ωB97X-D3(BJ) predicts that the gas-phase reaction HfCl3F + HF → HfCl2F2 + HCl has a reaction entropy at 298 K and 1 bar of 7.0 J/(mol K) and a zero-point contribution to the reaction enthalpy of -4.5 kJ/mol. HISS predicts that a Rh_{Ga} center in beta-Ga2O3 in C2/m, no. 12 (Ga site with O coordination number 6 and average bond distance 2.00 Å, supercell moment 2 μB for charge +2, 1 μB for charge +1) (remark: the host also self-traps holes; such barriers missed their lab check, and real ones can be far lower) has a classical capture barrier from the configuration-coordinate curves (hole capture at charge +1) of 0.03 eV and a Marcus capture barrier (hole capture at charge +1) of 0.03 eV. LAK on r2SCAN geometries predicts that an O atom (bonded to 4 Zn; 2.66 Å from the defect) at interstitial H (charge -1; as H on metal; nearest metals Zn at 1.7 Å, Ga at 1.7 Å, Zn at 2.5 Å, Zn at 2.9 Å and Zn at 3.1 Å) in amorphous In-Ga-Zn oxide (In:Ga:Zn = 1:3:6) (remark: such values missed their lab check; a learned potential made the glass; usually not the lowest form at this charge; the sign means little, as η is near 1) has a quadrupole coupling C_Q of ¹⁷O of -2.75 MHz. r2SCAN+rVV10 on rescaled r2SCAN geometries gives a F_{i} center in VN in P-6m2, no. 187 (F incorporated from HF with loss of H2, at its preferred site coordinated to 3 V and 6 N) (remark: not checked against measurements) a solution energy (without zero-point energy) of 4.69 eV and a solution energy (with zero-point energy from r2SCAN) of 4.71 eV. rev-vdW-DF2 gives CH2C adsorbed on Al/Cu-terminated η2-CuAl(001) (axes b < c < a) (remark: this method missed its lab check) a formation energy (against CH4(g) and H2(g)) of 2.84 eV. r²SCAN gives an O atom (bonded to 3 Ga; 2.95 Å from the defect) at an O vacancy holding one H (charge -1; as H on metal; the missing O was bonded to 1 In, 1 Ga and 1 Zn; nearest metals Zn at 2.2 Å, Ga at 2.2 Å, In at 2.5 Å, Ga at 2.8 Å and Zn at 3.1 Å) in amorphous In-Ga-Zn-O (In:Ga:Zn = 1:4:1) (remark: such values missed their lab check; a learned potential made the glass; it may ionize in a larger cell; metals trap two of the electrons, and in HSE06 such forms are almost never as stable as charge +1; the sign means little, as η is near 1) a quadrupole coupling C_Q of ¹⁷O of 3.85 MHz and a field-gradient asymmetry η of 0.91. r²SCAN predicts that an In atom (bonded to 5 O; 3.24 Å from the defect) at interstitial H (charge -1; as H on metal; nearest metals Zn at 1.7 Å, In at 1.9 Å, Zn at 2.5 Å, Ga at 2.9 Å and In at 3.2 Å) in amorphous In-Ga-Zn-O (In:Ga:Zn = 5:1:3) (remark: such values missed their lab check, which had only other elements; a learned potential made the glass; usually not the lowest form at this charge) has a quadrupole coupling C_Q of ¹¹⁵In of -190 MHz and a field-gradient asymmetry η of 0.51. r2SCAN with HSE06 band edges predicts that interstitial N in zinc-blende ZnS in F-43m (in the growth that favours it most, with chemical potentials relative to the elements of -1.03 eV for N) (remark: a lower state may be missing; not converged with the cell's size; not checked against measurements) has a formation energy with Fermi level at valence band top (charge +2) of 3.79 eV. r2SCAN+rVV10 gives the etch step (*Ge)(*Si)GeF2 + HF(g) + H2O(g) → (*Ge)GeF3 + *SiH + H2O(g) (HF breaking the Ge-Si back bond, with H2O as the proton's relay; once the site has reacted with 1 HF) on Si0.5Ge0.5(100)-(2×1), with one H on each dimer atom (at the Ge that starts bonded to F at 1.75, F at 1.77, Si at 2.39 and Ge at 2.43 Å, whose 2.39 Å bond breaks, 1.22 nm² cell) (remark: one random arrangement of the alloy) a zero-point correction to the activation barrier (from the adsorbed state) of -0.12 eV, a zero-point correction to the transition-state energy (relative to the separated reactants) of 0.05 eV, a zero-point correction to the co-adsorption energy of both molecules before reaction of 0.17 eV and a zero-point correction to the reaction energy (from the separated reactants to the separated products) of 0.02 eV. r2SCAN ΔSCF on r2SCAN+rVV10 geometries gives a Si atom (in ClH2Si; bonded to 2 H and Cl, and to O of the surface) of reacted SiH2Cl2 (split into ClH2Si (on La and O) and Cl (on La)) on bare hexagonal La2O3(0001) (coverage 0.83 per nm²) (remark: not checked against measurements; other products may be lower) an initial-state part of the Si 2p3/2 shift (relative to Si bonded to 2 H and 2 Cl in gaseous SiH2Cl2) of -1.21 eV. r2SCAN+rVV10 gives the reaction GeH4 → GeH3* + H* (dissociative adsorption) on clean Al(111) (1.10 nm² supercell) (remark: this method missed its lab check on barriers) an activation barrier (from the adsorbed state) of 0.67 eV, a transition-state energy (relative to the separated reactants) of 0.47 eV, a reverse barrier of 0.57 eV and an overall barrier (largest rise from any state to a later one) of 0.67 eV. r²SCAN gives C migration by the interstitial mechanism in Ag in Fm-3m (at the highest saddle for diffusion in three dimensions, C next to 4 Ag) a Bader charge of C of -0.63 e and a Bader volume of C of 10.3 Å³.